| Crystal | Space group | Case | Theory | Result |
|---|---|---|---|---|
| Nb2WIrO8 | Imm2 | - | LAK | DOS near EF (about ±0.4 eV) 0.394 states/eV per atom |
| Zr3PtS4Te4 | P2/m | - | vdW-DF-cx | DOS near EF (about ±0.4 eV) 0.324 states/eV per atom |
| CaVO2H | P4/mmm | - | GAM | DOS near EF (about ±0.4 eV) 0.491 states/eV per atom; largest atomic spin magnetic moment 1.581 Bohr magnetons |
| UAuSb2 | P4/nmm | +1% biaxial strain in the (001) plane | r2SCAN | DOS near EF (about ±0.4 eV) 0.709 states/eV per atom; degree of spin polarisation around EF 12.45 %; largest atomic spin magnetic moment 2.461 Bohr magnetons |